iodine adatom on the (111) face of rhodium with a pre-existing adlayer of 1.9 2,4-pentanedionate ligands per nm², 1.57 nm² cell, acac: acetylacetonate by optB88-vdW//rev-vdW-DF2 (remark: the same calculation in rev-vdW-DF2 missed its lab check on clean surfaces) => adsorption energy (negative values indicate binding) -3.33 eV
wurtzite-type GaN with lithium substituted on 4.17% and tantalum on 4.17% of the cation sites, no applied stress, one SQS realization with cell contents Ga44Li2Ta2N48, uniformly poled (one domain) by DFT (LDA) (remark: not checked against measurements) => second-order elastic constant C11 336 GPa, second-order elastic constant C12 133 GPa, second-order elastic constant C13 101 GPa, second-order elastic constant C33 362 GPa, second-order elastic constant C44 88 GPa
initially bare 4H-SiC(11-20), after adsorbing 14.9 HF per nm², 1.07 nm² cell by r2SCAN+rVV10 (remark: a rebuilt layer, which a real surface needn't reach; from a provisional projection) => average H–C ICOHP of added H bonded to 1 C -8.43 eV, average H–C ICOBI of added H atoms coordinated to 1 C 0.89
(Ge, Sn):ZrO2, antipolar orthorhombic Pbca, Ge/(all cations) = 6.25%, Sn/(all cations) = 6.25%, stress-free, Zr28Ge2Sn2O64 SQS supercell, one configuration by r2SCAN+rVV10 (remark: not checked against measurements) => pseudocubic lattice parameter, shortest axis 5.021 Å, intermediate edge length of the pseudocubic cell 5.066 Å, maximum pseudocubic lattice parameter 5.225 Å
an antiparallel bilayer of CdI2-type ZnBr2 on SnSe2 sliding from AbC AcB to AbC BaC stacking, sites lettered from the bottom, anions in capitals, strained to a common lattice by DFT (LDA) (remark: not checked against measurements) => lattice parameter 3.721 Å, shift in the vacuum electrostatic potential step, Δ(V_above − V_below) -32.3 mV, switchable 2D sheet polarization (half the size of the change in dipole per area normal to the plane) 0.143 pC/m, sliding barrier out of AbC AcB stacking 15.63 meV per unit cell, ΔEb/A for sliding out of AbC AcB stacking 1.303 meV/Å^2, sliding barrier out of AbC BaC stacking 11.81 meV per unit cell
gaseous NbPhF4, name: tetrafluoro(phenyl)niobium by ωB97X-D3(BJ) => distance from the niobium centre to a ligand carbon atom 2.115 Å, shortest centre–ligand Nb–F bond distance 1.847 Å, maximum Nb–F distance (central atom to ligand) 1.874 Å, smallest C–Nb–F bond angle 89 degrees, widest angle at niobium between Nb–C and Nb–F bonds 116 degrees, smallest F–Nb–F bond angle 90 degrees
AlN:Zn,Si (16.7 and 16.7 cat%, respectively), layered hexagonal structure with the layers fixed flat, -1% biaxial strain relative to the wurtzite phase's (0001) plane, one Al32Zn8Si8N48 SQS cell by DFT (LDA) (remark: not checked against measurements) => film energy relative to the wurtzite-type film 553.7 meV per formula unit
amorphous SiO2 with 4.1 OH per nm², band of the C-C stretch of CH3 bonded to C (mixed with the N-C stretch of CH2 bonded to C and N; the lower in wavenumber of 2 such; one mode per cell) at the reacting site before the step (O)2Hf(NEtMe)2* + H2O → (O)2Hf(NEtMe)(OH)* + HNEtMe (earlier: Hf(NEtMe)4 binds at O-H and loses NEtMe as HNEtMe, then the grafted group loses NEtMe as HNEtMe to another O-H), 1.5 nm² cell by r2SCAN+rVV10 (remark: such values missed their lab check in r2SCAN+rVV10; one small patch, and a learned potential made the glass) => vibrational frequency in the harmonic approximation 898 1/cm, harmonic wavenumber ν̃ of the deuterated analogue (D instead of H) 744 1/cm
Si0.5Ge0.5(100)-(2×1) surface, each dimer atom capped by one H, etch step F2(g) → 2 F (together on its neighbour Si), with the surface's Ge-Si and Si-H parted, and Ge-H formed (the first reaction of F2 near the Ge-Si dimer bond of (*Si)2(*SiH)GeH), Ge site, starting bonds (Å): H 1.54, Si 2.40, Si 2.41, Si 2.44, cell 1.22 nm² by ωB97M-V//r2SCAN+rVV10 (remark: not checked against measurements; one random arrangement of the alloy; other bonds change too) => reaction energy relative to the separated reactants -7.58 eV
amorphous multicomponent oxide with In, Ga and Zn cations in a mole ratio of 2:1:2, O atom (bonded to 1 In and 2 Zn; 1.64 Å from the defect) at interstitial H (charge +1; as a hydroxyl; nearest metals Zn at 2.5 Å, In at 2.6 Å, In at 2.7 Å, Zn at 2.9 Å and In at 3.1 Å) by HSE06 on r2SCAN geometries (remark: such values missed their lab check; a learned potential made the glass) => electric quadrupole coupling constant C_Q of the O-17 nucleus -3.11 MHz
Zn2SnO4 (P4122) with Al on 3.12% of the Zn sites (7.7×10²⁰ cm⁻³), periodic array of neutral dopants, site beside 6 O, at the undoped r2SCAN lattice, no spin-orbit coupling by TASK on r2SCAN geometries (remark: the same calculation in HSE06 missed its lab check) => calculated doping-induced change in the separation of the host-like conduction and valence band edges -0.050 eV
polar orthorhombic (Pca21) ZrO2 with Ce on 12.5% of the cation sites, (111) film under +2% biaxial strain, one quasirandom Zr28Ce4O64 supercell, lowest of the unconstrained polarization-reversal paths found, 32 f.u. reversed by HSE06 on r2SCAN+rVV10 geometries (remark: not checked against measurements; its saddle is one of uniform reversal) => energy barrier to polarisation reversal, ΔEb 10.6 meV per formula unit
AlN:Mg,Zr (8.33 and 8.33 cat%, respectively), layered hexagonal structure with the layers fixed flat, +2% biaxial strain relative to the wurtzite phase's (0001) plane, one Al40Mg4Zr4N48 SQS cell by HSE06 on r2SCAN+rVV10 geometries (remark: not checked against measurements) => film energy relative to the wurtzite-type film 190.5 meV per formula unit
amorphous In-Ga-Zn oxide (In:Ga:Zn = 3:1:1), O atom (neighbours Ga at 1.82 Å (which has 4 O), Zn at 2.04 Å (4 O), In at 2.20 Å (6 O), In at 2.64 Å (5 O); 2.39 Å from the defect) at interstitial H (charge -1; as H on metal; nearest metals Zn at 1.9 Å, In at 1.9 Å, In at 2.1 Å, In at 3.1 Å and In at 3.2 Å) by HSE06 on r2SCAN geometries (remark: such values missed their lab check; a learned potential made the glass; usually not the lowest form at this charge; includes a lasting rearrangement of the glass; the sign means little, as η is near 1) => electric quadrupole coupling constant C_Q of the O-17 nucleus 2.01 MHz, η (EFG) 0.87
TiN (space group Fm-3m), (100) cleavage with Ni replacing Ti atoms at the fracture plane, Ni sheet, 2.79 per nm² or 1 per 4 primitive cells of the plane, charge-balanced cell, separation between atomic planes 2.12 Å apart, outermost atoms Ti and N on either side by r2SCAN+rVV10 on r2SCAN geometries (remark: not checked against measurements) => change in relaxed cleavage energy per nickel atom (energy of segregation from the crystal to the cleaved surface, negative means embrittlement) -0.33 eV, relative shift of the relaxed separation work from the pure-crystal value -4.1 %, relaxed work of separation W_sep (both surfaces combined) 3.43 J/m²
hydroxylated monoclinic HfO2(001), with 7.6 bridging OH per nm², after adding 7.6 HF per nm², one impact of a neutral 25 eV Ar atom, incident along the normal, on a line that passes 1.80 Å from H 0.1 Å above the top and 0.96 Å from F 0.9 Å below the top, slab at 0 K, depths below the host's highest atom, negative above it by r2SCAN molecular dynamics (remark: the total energy wasn't well conserved; one trajectory, not a mean) => E_kin,proj(t = 39.6 fs) 4.01 eV, E_kin,proj(t = 59.1 fs) 0.83 eV, E_kin,proj(t = 130.5 fs) 0.64 eV, E_kin,proj(t = 189.2 fs) 1.05 eV, E_kin,proj(t = 214.9 fs) 1.24 eV, E_kin,proj(t = 263.4 fs) 1.27 eV
TiSi (space group Pnma), vacancy-mediated migration of Pd, substituting for Ti, with an Ti vacancy partner, cell setting b < c < a by RPBE on r2SCAN geometries (remark: not checked against measurements; activation energies built on it missed their lab check) => activation energy for migration in the [010] direction 3.04 eV, upper bound on the migration barrier for three-dimensional diffusion 3.44 eV, energy of the highest solute–vacancy exchange transition state above the lowest-energy solute–vacancy pair 1.22 eV
ordered Hf0.5Zr0.5O2 (space group Pc), defect pair of Hf-site Ga and Hf-site Ti, polar orthorhombic phase, Hf and Zr in alternate (001) planes, charge 0, spin 1/2, about C1 symmetry, nucleus: O with 1 Hf at 2.10 Å, 1 O at 2.17 Å, 1 Ti at 2.17 Å and 1 Zr at 2.22 Å, 2.17 Å from the atom with the most spin by DFT-HSE06 (remark: a lower, rearranged state exists) => ¹⁷O principal hyperfine coupling constant (smallest in magnitude) -0.24 MHz, intermediate-magnitude principal value of the ¹⁷O hyperfine tensor 2.01 MHz, ¹⁷O HFC principal value Aii (greatest in magnitude) -226 MHz, core-polarisation term of the isotropic ¹⁷O HFCC 65.4 MHz
gaseous GaCl2(OSiMe3), name: dichloro(trimethylsiloxo)gallium by G0W0@ωB97X-D3(BJ)//ωB97X-D3(BJ) (remark: not checked against measurements) => electron binding energy of occupied level 14, numbered downward from the highest with degenerate levels taken together 23.1 eV, electron binding energy of occupied level 15, numbered downward from the highest with degenerate levels taken together 24.9 eV, electron binding energy of occupied level 16, numbered downward from the highest with degenerate levels taken together 25.4 eV, electron binding energy of occupied level 17, numbered downward from the highest with degenerate levels taken together 27.3 eV, electron binding energy of occupied level 18, numbered downward from the highest with degenerate levels taken together 27.9 eV, electron binding energy of occupied level 19, numbered downward from the highest with degenerate levels taken together 28.0 eV
amorphous In-Ga-Zn oxide (In:Ga:Zn = 1:3:6), Zn atom (with a share of the trapped electrons; neighbours O at 1.85, 1.85 and 1.99 Å; nearest metal Ga at 2.83 Å; 2.65 Å from the defect) at an O vacancy (charge 0; the missing O was bonded to 4 Zn; nearest metals Zn at 1.6 Å, Zn at 1.8 Å, Zn at 1.9 Å, Zn at 2.6 Å and Ga at 3.5 Å) by HSE06 on r2SCAN geometries (remark: such values missed their lab check; a learned potential made the glass) => QCC C_Q for Zn-67 50.1 MHz, η (EFG) 0.89
bare Ge(100), with buckled dimers (p(2×2)), band of the symmetric N-C stretch of CH3 bonded to N (one mode per cell) at the reacting site after the step SiMe3(NMe2) → SiMe3* + NMe2*, 1.3 nm² cell by DFT-PBEsol (remark: the product may have lower forms) => vibrational frequency in the harmonic approximation 949 1/cm
the gas-phase protolysis Al(N(CH3)2)3 + N2H4 → Al(N(CH3)2)2(NH2NH) + HN(CH3)2 by r2SCAN-D4//ωB97X-D3(BJ) (remark: the same calculation in ωB97M-V missed its lab check on activation energies; the saddle lies below the separated products; a lower saddle may exist) => activation enthalpy at 298 K relative to the separated reactants on the singlet surface -38.6 kJ mol⁻¹
O vacancy near the interface of HfO2/SiO2 on Si(001) (model 2), depth 3.7 Å into a-HfO2 from the second SiO2–HfO2 interface (interface 3), bonded to 3 Hf by TASK (remark: one site in one model; a metastable level in HSE06; the same calculation in HSE06 missed its lab check) => Fermi energy relative to the Si VBM at which charge states +1 and 0 are equally stable 0.92 eV
hydroxylated α-Al2O3(0001), with 5.1 terminal OH and 5.1 bridging OH per nm², C atom (bonded to 3 H and C; 2.4 Å above the adsorbate-free surface's top heavy atom) of intact adsorbed acetylacetone (enol), coverage 0.73 per nm² by HSE06 ΔSCF on r2SCAN+rVV10 geometries (remark: a bond of the surface opens) => C 1s BE (vs. E_vac of the adsorbate-free surface, one-point calibration to experiment) 292.00 eV
a shorted capacitor of polar (Pca21) Hf0.5Zr0.5O2 (001) between Mo(110) electrodes, 8 cation planes thick, ordered alloy, bcc Mo strained to fit the film, abrupt single-domain model, polarization counted from cubic fluorite, with Ru in place of the metal of the electrode's first plane at its top interface, polarized toward the top interface by PBEsol on r2SCAN+rVV10 geometries (remark: the same calculation in HSE06 missed its lab check; an electrode reconstructed) => n-type SBH (polarization away from the interface) 1.46 eV, electron barrier height for polarization directed toward the interface 2.29 eV, hole barrier height for polarization directed away from the interface 2.61 eV, p-type Schottky barrier with polarisation pointing towards the interface 1.77 eV
O at the Σ13 (510)[001] symmetric tilt grain boundary in bcc W, interstitial, 3.91 solute atoms per nm² by DFT-r2SCAN => shortest O–W interatomic distance 2.02 Å, Bader charge qB of the O impurity -1.27 e, change in grain boundary normal expansion with respect to the clean boundary 0.17 Å
bilayer of boron phosphide on WSSe (S-W-Se from the bottom) in AbA Ab stacking, stacking order: bottom → top, anions: uppercase, in-plane lattices: strained to match by r2SCAN+rVV10 (remark: not checked against measurements) => E − E(AbA Bc) 46.94 meV per unit cell, spacing of the atomic planes bounding the van der Waals gap 3.815 Å, potential step (top vacuum minus bottom vacuum) 765.5 mV
Mo2C (space group Pbcn), Mo-site Ti by PBEsol on r2SCAN geometries (remark: not checked against measurements) => defect formation energy of dissolved Ti, chemical potentials fixed by bulk Ti and bulk Mo -1.35 eV
Ni(iPr-amd)2 adsorbed on Al/Ni-terminated NiAl(110) precovered with 2.4 CH3 per nm², 1.64 nm² cell, iPr-amd: N,N'-diisopropylacetamidinate by rev-vdW-DF2 (remark: this method missed its lab check on clean surfaces; it binds differently on the clean surface) => change in E_ads with respect to the pristine surface (positive = less strongly bound) -0.36 eV
Ir (space group Fm-3m), (111) cleavage with Re replacing Ir atoms at the fracture plane, 3.91 Re atoms/nm² (1 per 4 primitive surface cells), charge-neutral supercell, cleaved between atomic layers 2.22 Å apart by DFT-r2SCAN (remark: not checked against measurements) => relaxed work of separation W_sep (both surfaces combined) 5.29 J/m²
Al substituting for Si at the coincidence interface of Si-terminated CoSi2(111) with two sheets of graphene, substituting for Si 4.6 Å from the interface plane, one solute atom per 1.10 nm², matched at 3:7 surface cells, rotated by 10.9°, graphene strained by 0.1% and 0.1% by r2SCAN+rVV10 (remark: not checked against measurements; an idealized interface, with no sites tried inside the graphene) => ΔE_seg from a substitutional site in bulk CoSi2 (negative = attractive) -0.04 eV
a-In-Zn-O (cation ratio In:Zn = 1:3), O atom (bonded to 1 In and 3 Zn; 2.90 Å from the defect) at an O vacancy (charge 0; the missing O was bonded to 2 In and 1 Zn; nearest metals Zn at 1.2 Å, In at 1.9 Å, In at 2.1 Å, Zn at 3.2 Å and Zn at 3.4 Å) by HSE06 on r2SCAN geometries (remark: such values missed their lab check; a learned potential made the glass; the sign means little, as η is near 1) => electric quadrupole coupling constant C_Q of the O-17 nucleus -1.19 MHz